Simulation summary

| Compound | Space group | System | Theory | Remark | Result |
|---|---|---|---|---|---|
| O vacancy with added H near the interface of monoclinic HfO2(001) on amorphous SiO2 | - | at a depth of 1.5 Å in monoclinic HfO2 from interface 1 | TASK | one site in one model; the defect moves or rebonds away from this site; includes a wider rearrangement of the stack; the same calculation in HSE06 missed its lab check | transition level above valence band of monoclinic HfO2 (+1/-1) 4.08 eV |
| Nb | Im-3m | interstitial C at the 1/2⟨111⟩ screw dislocation, Burgers vector 1/2⟨111⟩, line along ⟨111⟩, one defect per 8.5 Å of line | PBEsol | - | distance from C to its nearest atom (in the bulk) 2.05 Å; Löwdin charge of C (in the bulk) -0.65 e |
| amorphous Ga-Zn oxide (Ga:Zn = 2:1) | - | Ga atom (bonded to 5 O; 3.29 Å from the defect) at interstitial H (charge -1; as a hydroxyl; nearest metals Ga at 2.5 Å, Ga at 2.7 Å, Ga at 3.1 Å, Ga at 3.3 Å and Ga at 3.3 Å) | r2SCAN | such values missed their lab check; a learned potential made the glass; metals trap two of the electrons; includes a lasting rearrangement of the glass | quadrupole coupling C_Q of ⁷¹Ga -11.8 MHz; field-gradient asymmetry η 0.67 |
| gaseous AsMe3 | - | name: trimethylarsine | binary-encounter-Bethe (BEB) theory on G0W0 levels//ωB97X-D3(BJ) | not checked against measurements | total electron-impact ionization cross section at 10 eV 0.302 Å²; total electron-impact ionization cross section at 12 eV 0.973 Å²; total electron-impact ionization cross section at 15 eV 2.49 Å²; total electron-impact ionization cross section at 20 eV 5.91 Å²; total electron-impact ionization cross section at 30 eV 10.5 Å²; total electron-impact ionization cross section at 50 eV 13.8 Å² |
| elementary step AlH(CH3)2* → Al(CH3)2* + H* on Al3Ti(110) (Al termination) with CH3CH(CH3)O pre-adsorbed at 3.6 per nm² | - | slab area 1.4 × 10⁻¹⁴ cm² per cell | RPBE//rev-vdW-DF2 | the layer rearranges into a higher form than its reference, and a lower one may exist; the barrier may be too low, as DFT didn't follow the whole path; it binds differently on the clean surface | energy of the transition state less that on the clean surface, both relative to the gas 1.92 eV |
| layer of atomic H on the Mo(111) surface | - | H coverage of 9.7 atoms/nm² | RPBE on rescaled rev-vdW-DF2 geometries | the same calculation in rev-vdW-DF2 missed its lab check on pure metals | mean adsorption energy per H atom (H taken from gaseous ½ H2, negative if exothermic) -0.44 eV |
| reaction Al(C2H5)2(MeCp)* → Al(C2H5)2* + (MeCp)* on Al-terminated D023-ZrAl3(110) | - | - | RPBE//rev-vdW-DF2 | a reactant or product has no intact minimum; the reactant is unbound in this method, so this means little | activation barrier from the adsorbed reactant 0.18 eV |
| freestanding (101)-oriented rutile GeO2 (P42/mnm) film 6 cation layers thick | - | 2×1 periodicity, each surface with 1 × (3 O swapped for 2 N) per 46 Å² cell | r2SCAN+rVV10 | not checked against measurements; the k-mesh can miss a band edge | ionisation energy (mean of both faces) 7.70 eV; electron affinity (mean of both faces) 5.53 eV; calculated band gap (counting any surface states) 2.17 eV |
| aqueous [Zr(C3H2O4)2(OH)(H2O)2]⁻ | - | pentagonal bipyramidal, singlet, ligand bound by 4 carboxyl O; ligand, in any protonation state: malonate | B3LYP-D4/C-PCM with no outer waters | - | O-H bond length of the most positive H 0.970 Å; zero-point energy 446.0 kJ/mol; coordination number of Zr 7 |
| clean (2×2) adatom-reconstructed Si(111) surface, with rest atoms, after uptake of 10.4 Cl atoms/nm² | - | periodic surface cell, 1.53 nm² in area | HSE06//r2SCAN+rVV10 | a rebuilt layer, which a real surface needn't reach; r2SCAN+rVV10 missed its lab check on level shifts | shift of the vacuum level from the unmodified surface (against the potential deep in the slab) 1.14 eV |
| the reaction N2H4* → NH2NH* + H* on Ir(111) precovered with 7.8 Cl per nm² | - | 1.03 nm² cell | harmonic transition-state theory on RPBE//rev-vdW-DF2 | the layer rearranges into a higher form than its reference, and a lower one may exist; the barrier may be too high, as the path starts above the reactants' lowest state; the search may have missed a lower arrangement of the layer | log10 of the forward rate constant in s⁻¹ (200 °C) -3.3; log10 of the forward rate constant in s⁻¹ (300 °C) -0.4; log10 of the forward rate constant in s⁻¹ (400 °C) 1.7 |
| (100) surface of Si0.5Ge0.5, reconstructed p(2×2) with buckled dimers and initially bare, after adsorbing 13.1 H per square nanometre | - | reaction H(g) → H(surface), periodic surface cell, 1.23 nm² in area | rev-vdW-DF2//r2SCAN+rVV10 | r2SCAN+rVV10 missed its lab check on metals; a rebuilt layer, which a real surface needn't reach; one random arrangement of the alloy | mean reaction energy (from zero up to this coverage) -2.76 eV |
| O3 on GaN(0001) with 75% of the top-layer Ga atoms bonded to H | - | undissociated, 0.95 molecules/nm² | r2SCAN+rVV10 | the gap nearly closes, so it's sensitive to the cell and method; the slab has an unscreened polarization field; at best metastable, as a reacted form is lower in r2SCAN+rVV10; a bond of the surface opens | net Bader charge on the adsorbate -0.74 e; vacuum level shift on adsorption 0.29 eV; magnitude of the adsorbate's Hirshfeld spin moment 0.89 μB |
| the reactant complex of the gas-phase protolysis Nb(CH3O)2Cl3 + CH3OH → Nb(CH3O)3Cl2 + HCl | - | singlet | ωB97X-D3(BJ) | - | H-Cl distance (bond that the reaction forms) 2.41 Å; H-Cl Mayer bond order (bond that the reaction forms) 0.04 |
| Ca/Si co-substituted GaN in the layered hexagonal phase, kept flat, with cation-site fractions of 16.7% and 16.7%, respectively | - | εxx = εyy = -2% referred to the wurtzite phase's (0001) plane, one SQS realization, Ga32Ca8Si8N48 | PBEsol | not checked against measurements | lattice constant a 3.173 Å; lattice constant c 5.776 Å |
| reaction Rh(C2H4)2Cp(g) + 5 NH3(g) → Rh(s) + 2 C2H4(g) + 5 HCN(g) + 15/2 H2(g) | - | - | r2SCAN+rVV10//rev-vdW-DF2 | this method missed its lab check, putting depositions too far uphill | electronic reaction energy 11.64 eV; reaction free energy with each gas at 1 bar (200 °C) 4.21 eV; reaction free energy with each gas at 1 bar (300 °C) 3.04 eV; reaction free energy with each gas at 1 bar (400 °C) 1.85 eV |
| reconstructed OH-terminated amorphous SiO2 surface with 5.5 HF/nm² added | - | recoil ejection of SiF3 from the surface, single trajectory, recoil energy 23.74 eV, whole SiF3 group kicked along the outward surface normal, 2 Si–O bonds to the surface, group's Si atom 1.77 Å below the topmost atom, 1.45 nm² cell, 0 K | r2SCAN molecular dynamics | a learned potential made the glass | rise of the SiF3 (at 69.27 fs) 3.51 Å; rise of the SiF3 (at 84.94 fs) 4.01 Å; rise of the SiF3 (at 101.28 fs) 4.52 Å; rise of the SiF3 (at 117.78 fs) 5.04 Å |
| a-GeSe | - | one He atom | r2SCAN+rVV10 | not checked against measurements; a learned potential made the glass | solution energy at the lowest site (from the free gas, negative if bound, median over 5 cells) 0.06 eV; solution energy at the lowest site with zero-point energy (from the free gas, negative if bound, median over 5 cells) 0.09 eV |
| W | Im-3m | ordered alloy with Os on 1 of 16 W sites, neutral W15Os cell of symmetry Pm-3m | PBEsol | - | mean lattice constant a (of the host's cell) 3.147 Å |
| elementary step SiH2I2* → SiH2I* + I* on NiSi2(111) (Si termination) with CH2CHCH2 pre-adsorbed at 5.2 per nm² | - | slab area 1.15 × 10⁻¹⁴ cm² per cell | RPBE//rev-vdW-DF2 | the surface itself rearranges; the layer has a lower arrangement that the search missed; the barrier may be too high, as the path starts above the reactants' lowest state; the layer rearranges into a higher form than its reference, and a lower one may exist; the search may have missed a lower arrangement of the layer; only an estimate, as no saddle converged | reverse activation barrier from the separately adsorbed products 1.72 eV |
| chlorine-passivated germanium (001) surface with 2×1 periodicity | - | neutral Al atom on Ge's site, slab model with a 1.28 nm² lateral cell | r2SCAN+rVV10 | this method missed its lab check | segregation energy from the ninth atomic layer to the top atomic layer (negative if favourable) -0.85 eV; segregation energy from the ninth atomic layer to the second atomic layer (negative if favourable) 0.10 eV; segregation energy from the ninth atomic layer to the third atomic layer (between the dimer rows) (negative if favourable) -0.20 eV; segregation energy from the ninth atomic layer to the third atomic layer (under a dimer row) (negative if favourable) 0.23 eV; segregation energy from the ninth atomic layer to the fourth atomic layer (between the dimer rows) (negative if favourable) -0.08 eV; segregation energy from the ninth atomic layer to the fourth atomic layer (under a dimer row) (negative if favourable) 0.12 eV |
| InAlP2:Be (P-4m2, 12.5% of In sites, [Be] = 1.4×10²¹ cm⁻³) | - | non-SOC calculation, ordered alloy host at its undoped r2SCAN lattice constants, periodic neutral impurity array | HSE06 on r2SCAN geometries | this method missed its lab check | calculated change in the band gap (undoped host with as many holes in jellium) 0.011 eV; optical effective mass (undoped host with as many holes in jellium) 0.664 m_e; unscreened plasma energy (undoped host with as many holes in jellium) 1.68 eV |
| cubic InP | #216 | F_i at the 30° P-core Shockley partial, Burgers vector 1/6⟨112⟩, line along ⟨110⟩, glide plane (111), core structure: glide set, with its core atoms paired along the line, one defect per 16.7 Å of line | r2SCAN | - | distance from F to its nearest atom (in the bulk, charge -1) 2.41 Å; Löwdin charge of F (in the bulk, charge -1) -0.54 e |
| h-BN | - | defect pair of an aluminum atom occupying a boron lattice site and a silicon atom occupying a boron lattice site (Al_B–Si_B), at the measured lattice, charge 0, spin 1/2, about C1 symmetry, nucleus: N with 3 B at 1.44 to 1.45 Å, 3.76 Å from the atom with the most spin | PBEsol on HSE06 geometries | - | isotropic ¹⁴N hyperfine coupling a 2.81 MHz; axial ¹⁴N hyperfine coupling b (A∥ = a + 2b) 0.48 MHz; quadrupole coupling eQVzz/h of ¹⁴N 0.15 MHz; net spin on the atom (in its Voronoi cell) 0.015 electrons |
| the aqueous equilibrium [Pd(C2O4)(H2O)2] ⇌ [Pd(C2O4)(OH)(H2O)]⁻ + H⁺ | - | ligand, in any protonation state: oxalate | r2SCAN-D4/SMD//B3LYP-D4 with 12 explicit outer waters | the same calculation in ωB97M-V/SMD missed its lab check; the method's mean absolute error on like measurements is 2.6 log units | pKa at 25 °C 6.8 |
| an O vacancy with added N near the interface of Al2SiO5 on GaN(0001) | - | 0.8 Å into the amorphous Al2SiO5 from interface 1, the Ga face, (0001), of GaN against Al2SiO5 | HISS | one site in one model; a lower structure may be missing; not checked against measurements | passivation reaction energy (negative if exothermic) exchanging atoms with N2 molecules (Fermi level at mid-gap of GaN) 1.57 eV; passivation reaction energy (negative if exothermic) from NH3, releasing 3/2 H2 (Fermi level at mid-gap of GaN) 2.80 eV |
| clean Co(0001) | - | C atom (bonded to 3 F and C) of intact adsorbed CF3COOH, surface coverage 1.19 nm⁻² | r2SCAN ΔSCF on r2SCAN+rVV10 geometries | its lab check passed, but had no case like this | core-level C 1s binding energy (from the Fermi level, calibrated to one measured line) 291.42 eV |
| ferroelectric orthorhombic HfO2 | - | defect pair of a scandium atom occupying a hafnium lattice site and a vacancy on the oxygen sublattice (Sc_Hf–V_O), charge +2, spin 1/2, on the O site with 3 Hf at a mean 2.10 Å, about C1 symmetry, nucleus: Hf with 7 O at 2.09 to 2.20 Å, 2.15 Å from the atom with the most spin | HSE06 | the electron may be partly the host's own | net spin on the atom (in its Voronoi cell) -0.011 electrons; net s spin on the atom (in its PAW sphere) -0.001 electrons; net p spin on the atom (in its PAW sphere) -0.001 electrons; net d spin on the atom (in its PAW sphere) -0.011 electrons |
| 2H-MoSe2 | - | gadolinium atom occupying a molybdenum lattice site (Gd_Mo) | HSE06 | - | distance from the Gd atom to its nearest neighbour, Se (charge -3) 2.71 Å; displacement of the Gd atom from the lattice site (charge -3) 0.01 Å |
| cubic GaAs | #216 | Ga-core undissociated 60° dislocation with N on the As site,, Burgers vector 1/2⟨110⟩, line along ⟨110⟩, glide plane (111), core structure: glide set, with a 5/7 ring and a single period, one defect per 16.0 Å of line | dielectric-dependent r2SCAN hybrid on r2SCAN geometries | the same calculation in r2SCAN missed its lab check in Si | binding energy to the dislocation (positive if they attract, charge 0) 1.03 eV |
| non-crystalline In–Ga–Zn oxide with [In]:[Ga]:[Zn] = 3:1:1 | - | O atom (bonded to 3 In; 2.80 Å from the defect) at an O vacancy with one H 2.7 Å away (charge -1; as H on metal; the missing O was bonded to 4 In; the metals nearest to the vacant site are In at 1.9 Å, In at 2.3 Å, In at 2.6 Å, In at 2.7 Å and In at 2.8 Å) | r2SCAN | not checked against measurements; a learned potential made the glass; it may ionize in a larger cell; metals trap two of the electrons, and in HSE06 such forms are almost never as stable as charge +1; without the cell's charged background, about 0.2 eV higher per unit of positive charge; with the core hole its sign may differ | initial-state O 1s binding-energy shift (relative to its element's mean in the defect-free film) -0.76 eV; initial-state O 1s binding-energy shift (relative to the same atom without the defect) 0.16 eV |
| CH3NC(CH3)NCH2 adsorbed on the (100) facet of NiAl with Al as the terminating layer | - | - | RPBE//rev-vdW-DF2 | the same calculation in rev-vdW-DF2 missed its lab check on binding energies | harmonic free energy of adsorption at 10 Pa (200 °C) -1.44 eV; harmonic free energy of adsorption at 10 Pa (300 °C) -1.13 eV; harmonic free energy of adsorption at 10 Pa (400 °C) -0.82 eV |